Computed values

## InGaZnO<sub>4</sub> (amorphous, low density, 5.24 g/cm³), O atom (bonded to 1 In and 3 Zn at 1.92 to 2.38 Å), defect-free, quenched sample 3
LAK on r²SCAN geometries results
remark: such values missed their lab check; a learned potential made the glass; the sign means little, as η is near 1
¹⁷O quadrupole coupling constant (C_Q): 3.71 MHz